revTPSS gives Zr6CN5 in C2/m, monoclinic a density of electronic states g(E) within roughly 0.4 eV on either side of the Fermi level of 0.286 states/eV per atom. OFR2 predicts that Cd_Ga (next to 8 Ir and 4 V) in Ga3Ir4V in C2/m, monoclinic (sublattice concentration 1/12) has a density of electronic states g(E) within roughly 0.4 eV on either side of the Fermi level of 0.440 states/eV per atom, a cell spin magnetic moment of 0.010 μB and a largest local spin magnetic moment μ_spin of 0.003 μB.